Simulation summary

Task: estimate the r²SCAN result for H trapped at a vacancy of Si in hexagonal titanium silicon carbide (P63/mmc, #194) (remark: not checked against measurements).
Answer: log10 of the vacancies per host atom needed to trap half of the H (100 °C) -16.4, log10 of the vacancies per host atom needed to trap half of the H (400 °C) -9.2 and log10 of the vacancies per host atom needed to trap half of the H (800 °C) -5.8

Task: estimate the RPBE on rescaled r2SCAN geometries result for H trapped at a vacancy of Si in cubic cobalt monosilicide (P213, #198) (remark: not checked against measurements).
Answer: log10 of the vacancies per host atom needed to trap half of the H (100 °C) -17.4, log10 of the vacancies per host atom needed to trap half of the H (400 °C) -9.8 and log10 of the vacancies per host atom needed to trap half of the H (800 °C) -6.3